Simulation summary

r2SCAN on HSE06 geometries run on IGZO (P2/m), interstitial nitrogen atom, Ga and Zn ordered in rows, charge +1, spin 1, about Cs symmetry, nucleus: In with 6 O at 2.10 to 2.31 Å, 2.95 Å from the atom with the most spin (remark: this charge is never the stable one; the isotropic part lacks core polarization) finished: isotropic hyperfine coupling constant a_iso for ¹¹⁵In = 26.9 MHz, axial hyperfine parameter b for indium-115 (with A∥ = a + 2b) = 3.70 MHz
PBEsol on HSE06 geometries run on bixbyite indium oxide, cobalt atom occupying an indium lattice site, charge +1, spin 1/2, on the In site with 6 O at a mean 2.18 Å, about S6 symmetry, nucleus: In with 6 O at 2.12 to 2.27 Å, 3.3 Å from the atom with the most spin, mean of 6 alike (remark: the isotropic part lacks core polarization) finished: isotropic hyperfine coupling constant a_iso for ¹¹⁵In = -7.88 MHz, axial hyperfine parameter b for indium-115 (with A∥ = a + 2b) = 1.84 MHz